DFT results

Formula	System	Functional	Remark	Result
HfO$_2$(-111) (monoclinic, hydroxylated, 2.3 terminal OH nm⁻² + 2.3 bridging OH nm⁻²)	Cl atom (bonded to Nb; Cl-Nb 2.33 Å) of intact adsorbed NbCl5, coverage = 0.76/nm2	PBEsol ΔSCF on r²SCAN+rVV10 geometries	not checked against measurements; a bond of the surface opens	core-level Cl 2p3/2 binding-energy shift (relative to Cl bonded to Nb in gaseous NbCl5, a mean over 5 such atoms) -2.28 eV
Ir(111)-(2×2) with 0.25 ML of O in fcc sites	Cl atom (bonded to Ir of the surface) of reacted TaCl5 (split into Cl4Ta (on Ir and O) and Cl (on Ir)), coverage = 0.98/nm2	RPBE ΔSCF on r²SCAN+rVV10 geometries	not checked against measurements; other products may be lower	core-level Cl 2p3/2 binding-energy shift (relative to Cl bonded to Ta in gaseous TaCl5, a mean over 5 such atoms, after adding the adsorbate-free surface's work function) -3.46 eV
Ge(100)-2×1 surface saturated with H–Ge–Ge–OH dimers, all oriented the same way within a row	Cl atom (in ClF, which has no bond to the surface; bonded to F) of reacted ClF3 (split into ClF (with no bond to the surface) and 2 × F (on Ge)), coverage = 0.78/nm2	HSE06 ΔSCF on r²SCAN+rVV10 geometries	not checked against measurements; other products may be lower; less sure, as electrons probably drifted into a level that the hole pulls down; a charge-transfer final state, so the main line may lie higher	core-level Cl 2p3/2 binding-energy shift (relative to Cl bonded to 3 F in gaseous ClF3) -8.34 eV
bare (1-102) surface of α-Al$_2$O$_3$	Cl atom (bonded to Al of the surface) of reacted SiMe3Cl (split into C3H9Si (on O) and Cl (on Al)), coverage = 0.82/nm2	HSE06 ΔSCF on r²SCAN+rVV10 geometries	not checked against measurements; other products may be lower	core-level Cl 2p3/2 binding-energy shift (relative to Cl bonded to Si in gaseous SiMe3Cl) -2.33 eV